formula, space group, system, theory, remark, result
InAlP2, P-4m2, Ru_In defect, r2SCAN, -, Bader charge on Ru for defect charge state q = +1 0.25 e; Bader charge on Ru for defect charge state q = 0 0.23 e
magnesium aluminate spinel, -, Ru_i defect, r2SCAN, -, Bader charge on Ru for defect charge state q = +5 2.16 e; Bader charge on Ru for defect charge state q = +3 1.43 e; Bader charge on Ru for defect charge state q = +2 0.94 e; Bader charge on Ru for defect charge state q = +1 0.47 e; Bader charge on Ru for defect charge state q = -1 -0.92 e; Bader charge on Ru for defect charge state q = -2 -1.54 e
B1 lead sulfide, -, Ru_i defect, r2SCAN+rVV10, this charge state isn't settled, Bader charge on Ru for defect charge state q = +2 0.36 e; Bader charge on Ru for defect charge state q = 0 0.17 e
GaAlSb2, P-4m2, "Ru_i defect, alloy with an ordered atomic arrangement", r2SCAN+rVV10, -, Bader charge on Ru for defect charge state q = +2 -0.31 e; Bader charge on Ru for defect charge state q = +1 -0.38 e; Bader charge on Ru for defect charge state q = 0 -0.42 e